Computed values

When tetragonal SnPbTe₂ (P4/mmm) is calculated with PBE0 (remark: doubtful: it includes the strain energy of another functional's geometry), the alloy formation enthalpy from the Fm-3m parent compounds PbTe and SnTe is 2.451 meV atom⁻¹.
We ran WC on Sn3PbTe4 (Pm-3m) and found that its alloy formation enthalpy from the Fm-3m parent compounds PbTe and SnTe is 4.697 meV atom⁻¹.